compound & symmetry & system & functional & remark & result \\
\hline
diamond(111) with one H on each top C atom & - & etch step (*C)2CH2 → the surface without it + CH2(g) (CH2 leaving; once the site has reacted with 1 H2), 0.88 nm² cell & rev-vdW-DF2//r²SCAN+rVV10 & r2SCAN+rVV10 missed its lab check on barriers; a spin crossing wasn't calculated; the path was followed in a higher electronic state & activation energy 3.99 eV; reverse activation barrier with respect to the adsorbed final state 0.11 eV; max(E$_{later}$ − E$_{earlier}$) over all pairs of states on the reaction pathway, desorption included 4.10 eV \\
3C-SiC crystal (F-43m) with 3.0×10²¹ titanium atoms per cubic centimeter incorporated on 6.25% of its silicon sites & - & periodic array of neutral dopants, at the undoped r2SCAN lattice, no spin-orbit coupling & DFT (r2SCAN) & not checked against measurements & shift of the lowest split CBM level upon doping -2.688 eV; spectral weight of the lowest CBM-derived level 8 %; doping-induced shift of the second-lowest level of the split conduction band edge 0.025 eV; spectral weight of the second-lowest level of the split conduction band edge 84 % \\
H-passivated GaN(0001), except at the reaction site & - & reaction N2H4(g) + CH3* → N2H3* + CH4(g) (exchange with a surface group; the molecule's H atom bonds to the surface group's C atom, and the rest of the molecule stays on the surface) at a surface Ga atom, H on three top atoms in four, a neighbouring Ga bears H, 1.05 nm² cell & transition-state theory on ωB97M-V//r²SCAN+rVV10 & not checked against measurements & lg(r/s⁻¹) per free surface site, gas → TS, 1 Torr, 700 °C 3.9; lg(r/s⁻¹) per free surface site, gas → TS, 1 Torr, 900 °C 3.3; lg(r/s⁻¹) per free surface site, gas → TS, 1 Torr, 1100 °C 3.0; log k (base 10, s⁻¹) referenced to the adsorbed state, T = 700 °C 5.0; log k (base 10, s⁻¹) referenced to the adsorbed state, T = 900 °C 6.4; log k (base 10, s⁻¹) referenced to the adsorbed state, T = 1100 °C 7.4 \\
α-cristobalite SiO$_{2}$(101) surface with 4.9 single silanol groups/nm² & - & reaction O-W(NtBu)2(NMe2)* + H2 → O-WH(NtBu)2* + HNMe2 (co-reactant's ligand exchange; following O-H* + W(NtBu)2(NMe2)2 → O-W(NtBu)2(NMe2)* + HNMe2; the grafted W is bonded to one O of the surface), 1.63 nm² cell & HSE06-D3(BJ)//r²SCAN+rVV10 & - & calculated gap between the highest occupied and lowest unoccupied levels of the unreacted thin slab (surface states included) 5.08 eV; ε$_{HOMO}$ of the starting slab relative to the vacuum level -6.15 eV; vacuum-aligned lowest empty level of the slab before the surface reaction -1.07 eV; calculated HOMO–LUMO gap of the thin slab at the TS (including surface states) 4.19 eV; calculated HOMO–LUMO gap of the thin slab after reaction (including surface states, any gaseous by-product removed) 4.72 eV; top of the slab's occupied states referenced to vacuum after the step once any gaseous product has left -6.88 eV \\
InAl$_{3}$P$_{4}$ (indium aluminum phosphide) & P-43m, #215 & silicon at the aluminum position, an ordered alloy, in the growth that favours it most, with chemical potentials relative to the elements of 0 eV for Si and -1.13 eV for Al & r²SCAN with HSE06 band edges & not checked against measurements & formation energy (charge +1, Fermi level at VBM) -1.11 eV; formation energy (charge -1, Fermi level at VBM) 3.88 eV; formation energy for E$_{F}$ in the middle of the band gap 0.09 eV \\
zinc-blende ZnS & - & interstitial lithium atom, in the lowest form on its migration path & DFT (PBEsol) & not checked against measurements & triply degenerate eigenvalue of the elastic dipole tensor (q = +1, E$_{F}$ = E$_{v}$, > 0 for dilatation of the crystal) 5.4 eV \\
loss of one Cl atom from adsorbed IrCl3 to the Ir(111) surface, leaving IrCl2* and Cl*, at a zinc precoverage of 15.5 atoms per nm² & - & 1.03 nm² cell & r²SCAN+rVV10//rev-vdW-DF2 & the same calculation in rev-vdW-DF2 missed its lab check on clean surfaces' barriers; it may split as it lands & barrier height from the adsorbed reactant to the transition state 0.10 eV \\
beta-Si$_{3}$N$_{4}$ & - & boron at the silicon position adjacent to germanium at the silicon position, charge 0, spin 1/2, about Cs symmetry, nucleus: N with 3 Si at 1.74 to 1.75 Å, 2.81 Å from the atom with the most spin, mean of 2 alike & r²SCAN on HSE06 geometries & in a test radical the isotropic part was over 25% off the all-electron value & ¹⁴N isotropic hyperfine coupling constant 7.30 MHz; dipolar hyperfine coupling T of ¹⁴N (A∥ = A$_{iso}$ + 2T) 5.07 MHz \\
the aqueous cleavage of the Si-O bond of Si(OSiH3)F2-OSiH3 (a cluster model of SiO2) by OH⁻ & - & 2 further explicit waters, etchant at 1 mol/L, associative path & ωB97M-V/SMD//B3LYP-D4 & this method missed its lab check & activation free energy at 25 °C (largest rise from the reactants or any earlier minimum) 60.7 kJ/mol; lg(k/s⁻¹) per bond from Eyring theory at 25 °C and c(etchant) = 1 mol/L 2.2 \\
single W adatom on 1 ML pseudomorphic Ru/Pt(111) & - & - & transition-state theory on RPBE & not checked against measurements; the adatom is metastable, as it's lower once it enters or rearranges the surface; the added element's arrangement is assumed; the prefactor is assumed, and may be tenfold off & Γ$_{hop}$ per path in the easiest direction at 25 °C 300000 s⁻¹; Γ$_{hop}$ per path in the easiest direction at 100 °C 1.1e+07 s⁻¹; Γ$_{hop}$ per path in the easiest direction at 250 °C 7.3e+08 s⁻¹; Γ$_{hop}$ per path in the easiest direction at 400 °C 8e+09 s⁻¹ \\
4H-SiC & P6$_{3}$mc, #186 & antisite carbon on the silicon sublattice adjacent to nitrogen at the carbon position, 4H polytype, charge 0, spin 1/2, on the hexagonal site of C and the quasi-cubic site of Si, about Cs symmetry, nucleus: Si with 4 C at 1.88 to 1.94 Å, 3.05 Å from the atom with the most spin, mean of 2 alike & DD-PBE0 on HSE06 geometries & - & net spin within the atom's Voronoi cell 0.016 electrons \\
the reaction SiH3N(CH3)2* → SiH2N(CH3)2* + H* on Si-terminated NiSi2(111) precovered with 8.7 Cl per nm² & - & 1.15 nm² cell & r²SCAN+rVV10//rev-vdW-DF2 & the same calculation in rev-vdW-DF2 missed its lab check on clean surfaces' barriers; the surface itself rearranges; the layer rearranges into a higher form than its reference, and a lower one may exist & barrier height from the adsorbed reactant to the transition state 1.38 eV; E$_{TS}$ relative to the gas-phase reactant 1.00 eV \\
AlCl3 adsorbed on Al/Sc-terminated Al3Sc(111) precovered with 2.5 Me-amd per nm² & - & 2.03 nm² cell, Me-amd: N,N'-dimethylacetamidinate & optB88-vdW//rev-vdW-DF2 & the same calculation in rev-vdW-DF2 missed its lab check on clean surfaces; the layer rearranges into a higher form than its reference, and a lower one may exist; the clean surface's cell may differ in width & change in adsorbate binding energy from the clean surface (positive = weakened, negative = strengthened) -0.12 eV \\
beta-Ga$_{2}$O$_{3}$ & C2/m, #12 & lithium at the gallium position adjacent to a vacant oxygen site, charge -1, spin 1/2, on the O site with 3 Ga at a mean 1.91 Å and the Ga site with 6 O at a mean 2.00 Å, about C1 symmetry, nucleus: O with 3 Ga at 1.84 to 1.94 Å, 1.86 Å from the atom with the most spin & r²SCAN on HSE06 geometries & this charge is never the stable one & ¹⁷O quadrupole coupling constant 6.52 MHz; net spin within the atom's Voronoi cell 0.073 electrons \\
bare monoclinic-phase ZrO$_{2}$ (-111) substrate & - & S atom (in F3S; bonded to 3 F, and to O of the surface) of reacted SF4 (split into F3S (on O and Zr) and F (on Zr)), coverage 0.75 per nm² & HSE06 ΔSCF on r²SCAN+rVV10 geometries & not checked against measurements; other products may be lower; less sure, as electrons probably drifted into a level that the hole pulls down & E$_{B}$(S 2p3/2) − E$_{B}$(S 2p3/2 of S bonded to 4 F in gas-phase SF$_{4}$) -2.79 eV \\
hydrogenated amorphous silicon carbide (SiC:H) with 42% H (modelled as Si40C44H60) & - & reaction Si-Si + H2S → Si-SH + H-Si of one molecule with one Si-Si bond, at one 2.31 Å bond picked as typical, with the attacked Si bonded to 1 H, 2 C and 1 Si, and the leaving Si to 2 C and 2 Si at angles of 103°, 113° and 114° to the bond & r²SCAN on r²SCAN+rVV10 geometries & not checked against measurements; the glass is a bond-switching model & insertion energy of the intact molecule from the gas phase to a site beside the bond in the empty glass 0.63 eV \\
Nb-Al compound NbAl$_{3}$ & I4/mmm, #139 & lanthanum at the aluminum position, the lowest of the inequivalent sites & optB86b-vdW on r²SCAN geometries & not checked against measurements & defect formation energy of dissolved La, chemical potentials fixed by bulk La and bulk Al 2.96 eV \\
InF$_{3}$(01-12) surface & - & reaction In(OiPr)3* → In vacancy + In(OiPr)3(g) at a top In atom (originally bonded to 6 F), 1.17 nm² cell & rev-vdW-DF2//r²SCAN+rVV10 & not checked against measurements; a state may be metastable & energy change on desorption of the etch product 4.29 eV \\
amorphous indium gallium zinc oxide with an atomic ratio of In:Ga:Zn = 4:1:1 & - & O atom (bonded to 3 In and 1 Zn; 3.07 Å from the defect) at an O vacancy with one H 4.1 Å away (charge -1; as H on metal; the missing O was bonded to 3 In and 1 Ga; the metals nearest to the vacant site are In at 1.6 Å, In at 1.7 Å, In at 2.5 Å, In at 3.3 Å and In at 3.4 Å) & DFT (r2SCAN) & not checked against measurements; a learned potential made the glass; it may ionize in a larger cell; metals trap two of the electrons, and in HSE06 such forms are almost never as stable as charge +1; without the cell's charged background, about 0.2 eV higher per unit of positive charge; with the core hole its sign may differ & O 1s XPS binding energy shift (initial-state approximation) referenced to the mean of all O sites in the defect-free film -0.26 eV; initial-state O 1s core-level binding energy shift relative to the same atom in the defect-free structure -0.22 eV \\
amorphous indium gallium zinc oxide with an atomic ratio of In:Ga:Zn = 2:3:1 & - & O atom (neighbours Ga at 1.94 Å (which has 5 O), Ga at 1.95 Å (5 O), Ga at 2.15 Å (5 O), In at 2.18 Å (5 O); 2.49 Å from the defect) at an O vacancy (charge 0; the missing O was bonded to 1 In and 2 Ga; nearest metals Ga at 1.5 Å, Ga at 1.5 Å, In at 2.3 Å, Ga at 2.7 Å and Ga at 3.5 Å), 1 eV broadening, energy scale calibrated to ZnO's measured peak & LAK with a full core hole on r²SCAN geometries & such values missed their lab check; a learned potential made the glass & O K-edge absorption onset at a cross section of 0.25 Mb 532.25 eV; normalized first moment of the O K-edge XAS spectrum over 528–548 eV 538.88 eV; X-ray absorption peak energy E$_{p}$ (O K edge, 1st of 2 peaks) 535.0 eV; E$_{peak}$ (O K-edge XAS, 2nd of 2 peaks) 540.8 eV \\
2H-MoSe$_{2}$ & - & bismuth at the molybdenum position & r²SCAN+rVV10 with HSE06 band edges & not converged with the cell's size; spin-orbit coupling matters here, and is left out; a charge may not be stable; this method missed its lab check & (-2/-1) CTL above the VBM 1.15 eV; (-2/-1) CTL below the CBM 0.24 eV \\
NH$_{3}$-facilitated splitting of the Si–N linkage of Si(NH$_{2}$)$_{2}$(OH)-N(SiH$_{3}$)$_{2}$ (a molecular model of silicon nitride) by water in aqueous media & - & 3 further explicit waters, etchant at 1 mol/L, associative path & B3LYP-D4/C-PCM & this method missed its lab check; probably overstates the barrier, as another protonated group would leave first; ωB97M-V's Si-N barriers are far below those from measured etch rates & increase in Gibbs energy at 25 °C across the pair of points setting the barrier in ωB97M-V 81.8 kJ/mol \\
the reaction Ni(CH2CHCH2)(Cp)* → Ni(CH2CHCH)(Cp)* + H* on Al/Ni-terminated NiAl(110) precovered with 12.8 Al per nm² & - & 0.94 nm² cell & harmonic transition-state theory on rev-vdW-DF2 & this method missed its lab check on clean surfaces' barriers; the surface itself rearranges; may be too fast, as any rise to the separated fragments isn't counted & 200 °C forward rate constant, log10(k/s⁻¹) 4.1; 300 °C forward rate constant, log10(k/s⁻¹) 5.7; 400 °C forward rate constant, log10(k/s⁻¹) 6.7; log10 of the reaction probability per gas-surface collision at 300 °C 0.0 \\
InGaZnO$_{4}$ in the amorphous phase & - & Ga atom (bonded to 4 O; 2.98 Å from the defect) at an O vacancy holding one H (charge -1; as H on metal; the missing O was bonded to 2 In and 2 Zn; nearest metals Zn at 1.8 Å, Zn at 2.0 Å, In at 2.1 Å, In at 2.6 Å and Zn at 3.8 Å) & DFT (r2SCAN) & not checked against measurements; a learned potential made the glass; it may ionize in a larger cell; metals trap two of the electrons, and in HSE06 such forms are almost never as stable as charge +1; without the cell's charged background, about 0.2 eV higher per unit of positive charge; with the core hole its sign may differ & Ga 1s XPS binding energy shift (initial-state approximation) referenced to the mean of all Ga sites in the defect-free film 0.09 eV; initial-state Ga 1s core-level binding energy shift relative to the same atom in the defect-free structure 0.21 eV \\
wurtzite Zn0.67Mg0.33O with Na on 8.33% of the cation sites and compensating vacancies on 4.17% of the O sites & - & stress-free, one quasi-random Zn28Mg16Na4O46 cell & hybrid DFT (HSE06) & not checked against measurements & cell length a 3.289 Å; cell length c 5.209 Å \\
hydroxylated α-Al2O3(0001), with 15.3 bridging OH per nm² & - & band of the Hf-O stretch of O bonded to two Al and Hf (mixed with the Al-O stretch of O bonded to two Al and Hf; one mode per cell) at the reacting site after the step O-H* + HfI4 → O-HfI3* + HI, 1.4 nm² cell & DFT (PBEsol) & not checked against measurements; the product may have lower forms & infrared band strength per cell for out-of-plane polarisation 100 km/mol \\
cassiterite (SnO$_{2}$) & - & gallium at the tin position adjacent to niobium at the tin position, charge +1, spin 1/2, about Cs symmetry, nucleus: Sn with 6 O at 2.06 to 2.07 Å, 4.67 Å from the atom with the most spin & hybrid DFT (HSE06) & - & net spin within the atom's Voronoi cell 0.000 electrons \\
CdTe (cadmium telluride) & - & arsenic at the tellurium position adjacent to phosphorus at the tellurium position, charge +2, atom: As with 1 P at 2.34 Å, 2 Cd at 2.65 to 2.85 Å and 1 Te at 2.71 Å, part of the defect & HSE06 ΔSCF on r²SCAN geometries & such values missed their lab check & ΔE$_{B}$(As 3d) relative to As_Te (q = -1) 2.33 eV \\
the transition state for diffusion of O into the Si/Ti-terminated TiSi(210) surface & - & axes b < c < a, 1.0 O atoms/nm², between its most stable site on the surface and that up to 2.15 Å deep & rev-vdW-DF2 & - & maximum atomic displacement d$_{max}$ in the host 0.73 Å; strain energy in the host matrix 1.51 eV \\
Sr-doped antipolar orthorhombic Pbca HfO$_{2}$ with 6.25% Sr on the cation sites and 3.12% charge-compensating O vacancies on the O sites & - & clamped to the polar phase's (111) plane at +2% biaxial strain, in its own lowest orientation, one quasi-random Hf30Sr2O62 cell & r²SCAN+rVV10 & not checked against measurements & smallest pseudocubic lattice constant 5.062 Å; median of the three pseudocubic lattice parameters 5.140 Å; maximum pseudocubic lattice parameter 5.286 Å \\
gas-phase conversion of W(CH$_{3}$)$_{6}$ to W(NH$_{2}$NH)(CH$_{3}$)$_{5}$ via protonolysis by N$_{2}$H$_{4}$ with release of CH$_{4}$ & - & - & ωB97M-V//ωB97X-D3(BJ) & this method missed its lab check on activation energies & ΔH‡(298 K) relative to separated reactants on the singlet surface 52.8 kJ/mol \\
bare TiN(100) & - & band of the symmetric C-H stretch of CH3 bonded to Si (3 modes per cell) at the reacting site after the step SiMe3Cl → SiMe3* + Cl*, 1.2 nm² cell & rev-vdW-DF2 & not checked against measurements; the product may have lower forms & infrared band strength per cell for out-of-plane polarisation 0.3 km/mol \\